Simulation summary

Ba5 P4 (Cmce, no. 64); PBEsol; hole eff. mass (directional harmonic avg.) 0.647 m₀